First-principles data

Ta3Nb4Fe (space group P4/mmm, #123), neutral vacancy on the Fe sublattice, periodic cell with 32 atoms
functional: DFT (r2SCAN)
average outward relaxation of the first-neighbor shell around the defect: -0.043 Å
maximum displacement of a host atom from its unrelaxed position: 0.043 Å

hexagonal Ge2Bi2Te5 (space group P-3m1), neutral Te vacancy (next to 3 Ge), 36-atom cell
functional: r2SCAN+rVV10
average outward relaxation of the first-neighbor shell around the defect: 0.122 Å
maximum displacement of a host atom from its unrelaxed position: 0.385 Å

La5ZnPb3 (space group P6_3/mcm, #193), neutral La antisite on the Zn site, periodic cell with 36 atoms
functional: DFT (r2SCAN)
average outward relaxation of the first-neighbor shell around the defect: 0.227 Å
maximum displacement of a host atom from its unrelaxed position: 0.392 Å

Zr10CrSb4As (space group C2, #5), neutral vacancy on the Zr sublattice (6-fold site), periodic cell with 32 atoms
functional: DFT (r2SCAN)
average outward relaxation of the first-neighbor shell around the defect: -0.148 Å
maximum displacement of a host atom from its unrelaxed position: 0.186 Å

SrGeF6 (space group R-3), neutral Sr vacancy, 32-atom cell
functional: DFT (r2SCAN)
average outward relaxation of the first-neighbor shell around the defect: 0.027 Å
maximum displacement of a host atom from its unrelaxed position: 0.060 Å

Co2AgCu (space group Cm, #8), neutral Co antisite on the Cu site, periodic cell with 36 atoms
functional: DFT (r2SCAN)
average outward relaxation of the first-neighbor shell around the defect: -0.004 Å
maximum displacement of a host atom from its unrelaxed position: 0.028 Å

Sb2SSeTe (space group P1), neutral Se vacancy (site 1 of 3), 30-atom cell
functional: r2SCAN+D3(BJ)
average outward relaxation of the first-neighbor shell around the defect: -0.252 Å
maximum displacement of a host atom from its unrelaxed position: 0.809 Å

TaIr2Ga (space group P4/mmm, #123), neutral vacancy on the Ta sublattice, periodic cell with 32 atoms
functional: DFT (r2SCAN)
average outward relaxation of the first-neighbor shell around the defect: -0.074 Å
maximum displacement of a host atom from its unrelaxed position: 0.275 Å

Gd3CuSnS7 (space group P63), neutral Gd vacancy, 24-atom cell
functional: DFT (PBEsol)
average outward relaxation of the first-neighbor shell around the defect: 0.094 Å
maximum displacement of a host atom from its unrelaxed position: 0.682 Å

Ge2Bi2STe4 (space group R3m, #160), neutral vacancy on the Te sublattice (next to 3 Ge), periodic cell with 36 atoms
functional: r2SCAN+rVV10
average outward relaxation of the first-neighbor shell around the defect: 0.078 Å
maximum displacement of a host atom from its unrelaxed position: 0.407 Å

CuMnBr6 (space group C2/m, #12), neutral vacancy on the Br sublattice (site 2 of 2), periodic cell with 24 atoms
functional: rVV10
average outward relaxation of the first-neighbor shell around the defect: 0.190 Å
maximum displacement of a host atom from its unrelaxed position: 0.276 Å

SrCuGe (space group P6_3/mmc, #194), neutral Ge antisite on the Cu site, periodic cell with 24 atoms
functional: DFT (r2SCAN)
average outward relaxation of the first-neighbor shell around the defect: 0.051 Å
maximum displacement of a host atom from its unrelaxed position: 0.060 Å

In3AlAs4 (space group Pm), neutral As-on-Al antisite (site 2 of 2), 32-atom cell
functional: DFT (PBEsol)
average outward relaxation of the first-neighbor shell around the defect: 0.082 Å
maximum displacement of a host atom from its unrelaxed position: 0.135 Å

CaAgBi (space group Cmc2_1, #36), neutral vacancy on the Ca sublattice, periodic cell with 24 atoms
functional: DFT (r2SCAN)
average outward relaxation of the first-neighbor shell around the defect: -0.040 Å
maximum displacement of a host atom from its unrelaxed position: 0.139 Å

Hf3Se2Te4 (space group P3m1, #156), neutral Te antisite on the Se site (site 2 of 2), periodic cell with 36 atoms
functional: r2SCAN+D3(BJ)
average outward relaxation of the first-neighbor shell around the defect: 0.066 Å
maximum displacement of a host atom from its unrelaxed position: 0.077 Å

Na2TlAs (space group P2_1/m, #11), neutral Na antisite on the Tl site, periodic cell with 32 atoms
functional: DFT (r2SCAN)
average outward relaxation of the first-neighbor shell around the defect: 0.040 Å
maximum displacement of a host atom from its unrelaxed position: 0.221 Å

Sn3GeSi12 (space group Cm), neutral Sn-on-Si antisite (site 11 of 12), 32-atom cell
functional: DFT (r2SCAN)
average outward relaxation of the first-neighbor shell around the defect: 0.169 Å
maximum displacement of a host atom from its unrelaxed position: 0.193 Å

MgNi6Ga8 (space group R-3, #148), neutral Mg antisite on the Ga site (6-fold site), periodic cell with 30 atoms
functional: DFT (r2SCAN)
average outward relaxation of the first-neighbor shell around the defect: 0.075 Å
maximum displacement of a host atom from its unrelaxed position: 0.078 Å

Mo4Pt3Ag (space group Cmm2), neutral Ag vacancy, 32-atom cell
functional: DFT (r2SCAN)
average outward relaxation of the first-neighbor shell around the defect: -0.066 Å
maximum displacement of a host atom from its unrelaxed position: 0.114 Å

Ga3Al4P6Sb (space group R3m), neutral Sb-on-P antisite (site 4 of 6), 42-atom cell
functional: DFT (r2SCAN)
average outward relaxation of the first-neighbor shell around the defect: 0.188 Å
maximum displacement of a host atom from its unrelaxed position: 0.193 Å

NiRhF6 (space group R-3), neutral F vacancy, 32-atom cell
functional: DFT (r2SCAN)
average outward relaxation of the first-neighbor shell around the defect: 0.093 Å
maximum displacement of a host atom from its unrelaxed position: 0.178 Å

ZrCo2Zn (space group Fm-3m, #225), neutral vacancy on the Zr sublattice, periodic cell with 32 atoms
functional: DFT (r2SCAN)
average outward relaxation of the first-neighbor shell around the defect: -0.126 Å
maximum displacement of a host atom from its unrelaxed position: 0.126 Å

In2S (space group R-3m, #166), neutral vacancy on the In sublattice (3-fold site), periodic cell with 24 atoms
functional: DFT (PBEsol)
average outward relaxation of the first-neighbor shell around the defect: 0.104 Å
maximum displacement of a host atom from its unrelaxed position: 0.188 Å

V4AuSiC2 (space group P-6m2, #187), neutral C antisite on the Si site, periodic cell with 32 atoms
functional: DFT (r2SCAN)
average outward relaxation of the first-neighbor shell around the defect: -0.171 Å
maximum displacement of a host atom from its unrelaxed position: 0.181 Å